crystal & system & theory & remark & log10 of an upper bound on the rate constant in s⁻¹ (300 °C, in 100 Pa of N2) \\
\hline
gas-phase reaction Sc(Me-amd)3 → Sc(CH3NC(CH3)NCH2)(Me-amd)2 + H & Me-amd: N,N'-dimethylacetamidinate & a collision-limit estimate on PBE0-D3(BJ) with Lindemann falloff & not checked against measurements & -14.0 \\